P63/mmc Zn(0001) on R-3c FeBO3(0001); r2SCAN+rVV10 (remark: this method failed a lab check: work of separation); interface separation energy: 0.864 J/m²
bilayer Nb3RhSe8; r2SCAN+rVV10 (remark: this method failed a lab check: work of separation); separation work: 0.356 J/m²
cubic SiC2N4(110)/cubic GaN(110); r2SCAN+rVV10; interface separation energy: 0.577 J/m²; shortest interfacial contact distance: 1.37 Å; potential step due to the interface dipole: -0.902 eV
P63/mmc Tl(0001) on Im-3m Ta(111); r2SCAN+rVV10; interface separation energy: 2.33 J/m²; shortest interfacial contact distance: 2.95 Å; ΔΦ (film relative to the substrate): -0.290 eV
orthorhombic CuTe(001)/cubic NaI(100); r2SCAN+rVV10 (remark: this method failed a lab check: work of separation); interface separation energy: 0.213 J/m²
trigonal MgO2H2(0001)/orthorhombic Bi2Al4O9(100); r2SCAN+rVV10; interface separation energy: 0.265 J/m²; shortest interfacial contact distance: 2.49 Å; potential step due to the interface dipole: -1.76 eV
hexagonal Ta2GaC(0001)/hexagonal BaAg5(0001); r2SCAN+rVV10; interface separation energy: 2.97 J/m²; shortest interfacial contact distance: 2.77 Å; ΔΦ (film relative to the substrate): 0.854 eV
cubic Pd(111)/rhombohedral KNO3(11-20); r2SCAN+rVV10 (remark: this method failed a lab check: work of separation); interface separation energy: 0.471 J/m²